Computed values

Crystal; System; Theory; Remark; Result
GeSe (amorphous); reaction Ge-Se + NH3 → Ge-NH2 + H-Se of one molecule with one Ge-Se bond, one bond selected for low E_product, r = 2.51 Å, θ(Ge–Se–Ge) = 101°, nearest neighbors of attacked Ge: 3 Se, of leaving Se: 2 Ge; rev-vdW-DF2 on r²SCAN+rVV10 geometries; "barely checked against measurements; a learned potential made the glass; probably about 0.2 eV too low, to judge by coupled cluster on molecules; the attacked bond doesn't fully break"; "ΔE‡ (relative to the separated gas molecule and glass) 1.58 eV; barrier height from the molecule's lowest-energy configuration adjacent to the bond 1.21 eV"
amorphous GeS2; reaction S-S + HBr → S-Br + H-S of one molecule with one S-S bond, at one 2.06 Å bond picked as typical, with the attacked S bonded to 1 S and 1 Ge, and the leaving S to 1 S and 1 Ge at an angle of 94° to the bond; PBE0-D3(BJ) on r²SCAN+rVV10 geometries; "barely checked against measurements; a learned potential made the glass; probably about 0.2 eV too low, to judge by coupled cluster on molecules"; "ΔE‡ (relative to the separated gas molecule and glass) 1.38 eV; barrier height from the molecule's lowest-energy configuration adjacent to the bond 1.82 eV"
Al2SiO5 (amorphous); reaction Si-O + HCl → Si-Cl + H-O of one molecule with one Si-O bond, lowest among the bonds of this kind examined; r²SCAN+rVV10; "barely checked against measurements; a learned potential made the glass; probably about 0.2 eV too low, to judge by coupled cluster on molecules; the search is unsure in glasses with a metal; the molecule may have easier ways to react; the attacked bond doesn't fully break; includes a lasting rearrangement of the glass"; ΔE‡ (relative to the separated gas molecule and glass) 0.87 eV
Ta3N5 (amorphous); reaction Ta-N + NH3 → Ta-NH2 + H-N of one molecule with one Ta-N bond, reaction at one typical 2.04 Å bond, where the attacked Ta has 6 N ligands and the departing N binds 4 Ta at 99°, 112° and 127° to that bond; r²SCAN+rVV10; "barely checked against measurements; a learned potential made the glass; other bonds change too; probably about 0.2 eV too low, to judge by coupled cluster on molecules; the search is unsure in glasses with a metal; the attacked bond doesn't fully break"; ΔE‡ (relative to the separated gas molecule and glass) 2.79 eV
(2×1)-reconstructed Ge(100) surface with one OH/H pair on every dimer and all OH on the same side of the row; etch step (*Ge)2(*GeH)Ge(OH) + HBr(g) → (*Ge)2(*GeH)GeBr + H2O(g) (HBr replacing OH), Ge with initial-state bonds to O at 1.80 Å and to Ge at 2.44, 2.45 and 2.52 Å, 1.80 Å bond cleaving, in a 1.28 nm² cell; RPBE//r²SCAN+rVV10; "r2SCAN+rVV10 missed its lab check on barriers; a higher saddle may lie on the way; the saddle covers only a later part of the step"; "saddle-point energy relative to the separated-reactant asymptote -0.27 eV; overall activation energy (maximum energy rise from any state to any later state, desorption included) 0.10 eV"
Hf2Si2O5N2 (amorphous); reaction Si-O + H2 → Si-H + H-O of one molecule with one Si-O bond, reaction at one typical bond 1.66 Å long, with 2 O and 2 N around the attacked silicon and 1 Si and 2 Hf around the outgoing oxygen, whose remaining bonds lie 92° and 97° from the reacting bond; PBE0-D3(BJ) on r²SCAN+rVV10 geometries; "barely checked against measurements; a learned potential made the glass; other bonds change too; probably about 0.2 eV too low, to judge by coupled cluster on molecules; the search is unsure in glasses with a metal; the highest of 2 saddles"; "ΔE‡ (relative to the separated gas molecule and glass) 2.77 eV; barrier height from the molecule's lowest-energy configuration adjacent to the bond 1.93 eV"
CaMgSi2O6 (amorphous); reaction Si-O + NH3 → Si-NH2 + H-O of one molecule with one Si-O bond, for a representative 1.68 Å bond between the Si under attack (bound to 4 O) and the leaving-group O (bound to 2 Si and 1 Ca, at 89° and 124° to the bond); PBE0-D3(BJ) on r²SCAN+rVV10 geometries; "barely checked against measurements; a learned potential made the glass; other bonds change too; probably about 0.2 eV too low, to judge by coupled cluster on molecules; the search is unsure in glasses with a metal; the highest of 2 saddles; includes a lasting rearrangement of the glass"; ΔE‡ (relative to the separated gas molecule and glass) 2.09 eV
non-crystalline SiOCN with 11 atom % H (represented by Si40O40N18C10H14); reaction Si-C + H2S → Si-SH + H-C of one molecule with one Si-C bond, lowest among the bonds of this kind examined; PBE0-D3(BJ) on r²SCAN+rVV10 geometries; "barely checked against measurements; the glass is a bond-switching model; probably about 0.2 eV too low, to judge by coupled cluster on molecules; includes a lasting rearrangement of the glass"; ΔE‡ (relative to the separated gas molecule and glass) 1.14 eV